DFT results

| Compound | Symmetry | Case | Method | Remark | Result |
|---|---|---|---|---|---|
| corundum-type V2O3 | - | Ag substitutional on vanadium, 1/16 substitution | MVS | - | density of states within about 0.4 eV of the Fermi level 0.553 states/eV per atom; spin polarisation near the Fermi level 97.24 %; net spin moment of the cell 27.99 μB; largest spin moment on one atom 1.855 μB |
| Ag5Cu3 | C2/m | - | HSE06 hybrid DFT | doubtful | density of states within about 0.4 eV of the Fermi level 0.214 states/eV per atom |
| AgCu3Al3 | R3m | Sn substituting for Al (next to 3 Ag and 9 Al), 16.7% Sn | r2SCAN meta-GGA | - | density of states within about 0.4 eV of the Fermi level 0.302 states/eV per atom |
| La3GaAl3 | P-1 | Ba substituting for La (14-fold site), 1 in 12 | r2SCAN+SOC | doubtful: the cells may differ in a second way, such as a distortion that only some of them made, so their differences needn't come from the stated change | density of states within about 0.4 eV of the Fermi level 0.757 states/eV per atom |